Q: What does HISS give for interstitial-type O defect near the interface of an orthorhombic HfO2(100) layer on non-crystalline SiO2 (distance to interface 1 = 1.2 Å, in a-SiO2, CN(O) = 2 at q = +2, CN(Hf) = 1 and CN(Si) = 1 at q = -2) (remark: one site in one model; a metastable level in HSE06; not converged with the cell's size; the same calculation in HSE06 missed its lab check)?
A: The thermodynamic transition level (-1/-2) with respect to the valence band maximum of orthorhombic HfO2 is 2.94 eV.

Q: What does r2SCAN give for interstitial H near the interface of orthorhombic HfO2(100) on amorphous Al2O3 (1.5 Å into the orthorhombic HfO2 from interface 1, bonded to 1 Hf + 1 O at charge +1, bonded to 2 Hf at charge -1) (remark: one site in one model; a metastable level in HSE06; the H stays a proton, with its electrons on the stack's own atoms; the same calculation in HSE06 missed its lab check)?
A: The thermodynamic transition level (+1/0) with respect to the valence band maximum of orthorhombic HfO2 is 4.58 eV and the thermodynamic transition level (0/-1) with respect to the valence band maximum of orthorhombic HfO2 is 1.78 eV.